B2GP-PLYP-D3(BJ)//ωB97X-D3(BJ) gives gaseous CoOF (name: fluorooxocobalt) (remark: not checked against measurements; the double hybrid and the other functionals disagree) a vertical ionization energy of 12.31 eV. r²SCAN+rVV10 gives the etch step (*Ge)(*GeH)2GeH + HCl(g) → (*Ge)(*GeH)2GeCl + H2(g) (HCl replacing H) on Ge(110), with one H on each top Ge atom (1.36 nm² cell) (remark: its k-points omit Γ, so the gap may be too wide) a highest occupied level of the slab (before the step, relative to vacuum) of -4.97 eV, a lowest unoccupied level of the slab (before the step, relative to vacuum) of -2.84 eV and a highest occupied level of the slab (after the step, with any gaseous product gone, relative to vacuum) of -5.20 eV. DFT-HSE06 predicts that an O vacancy with added H near the interface of amorphous Al2O3 on β-Ga2O3(-201) (1.1 Å into the amorphous Al2O3 from interface 1) (remark: one site in one model; the passivant doesn't stay bonded at the defect) has a net spin moment (charge state +3) of 0.00 μB, a length of the H atom's shortest bond, to O (charge state +3) of 1.003 Å and an intrinsic atomic orbital (IAO) charge of the H atom (charge state +3) of 0.40 e. r²SCAN molecular dynamics gives one impact of a neutral 50 eV Ar atom on clean Si(100) (p(2×2), buckled dimers) (incident at 75° from the normal, on a line that passes 1.56 Å from Si at the top and 1.55 Å from Si 0.7 Å below the top, slab at 0 K, depths below the host's highest atom, negative above it) (remark: one trajectory, not a mean) a kinetic energy of the slab (at 25.9 fs) of 0.00 eV, a kinetic energy of the slab (at 30.1 fs) of 0.03 eV, a kinetic energy of the slab (at 38.8 fs) of 1.16 eV, a kinetic energy of the slab (at 52 fs) of 3.53 eV, a kinetic energy of the slab (at 79.2 fs) of 4.13 eV and a kinetic energy of the slab (at 106.1 fs) of 2.36 eV.